crystal & symmetry & functional & remark & formation energy per atom [eV/atom] \\
\hline
GeTiO4 & P321 & LAK & doubtful: it includes the strain energy of another functional's geometry & -2.53 \\
HfMg14Li & Amm2 & GGA-PBEsol & - & 0.05 \\
ordered W0.5Mo0.5 & R-3m & LDA & - & 0.40 \\
CaSrSn2Se6 & P4/mmm & r²SCAN & - & -0.75 \\
Al2PdRu & P4/mmm & SevenNet-0 (machine-learned potential) & - & -0.89 \\
ZrTi2PbO6 & P4/mmm & GGA-PBE & - & -2.35 \\
ZrHfScLiO6 & I-4 & RPBE & - & -2.96 \\
WMo3S8 & P-6m2 & WC & doubtful: it includes the strain energy of another functional's geometry & -0.96 \\